DFT results

| formula | system | theory | remark | distance from the Ag atom to its nearest neighbour, Sb (charge 0) [Å] | displacement of the Ag atom from the lattice site (charge 0) [Å] | distance from the Ag atom to its nearest neighbour, Sb (charge -1) [Å] | displacement of the Ag atom from the lattice site (charge -1) [Å] | distance from the Ag atom to its nearest neighbour, Sb (charge -2) [Å] | displacement of the Ag atom from the lattice site (charge -2) [Å] |
|---|---|---|---|---|---|---|---|---|---|
| indium antimonide | silver-for-indium substitution | DD-RSH-CAM | this charge state isn't settled | 2.69 | 0.08 | 2.70 | 0.06 | 2.69 | 0.04 |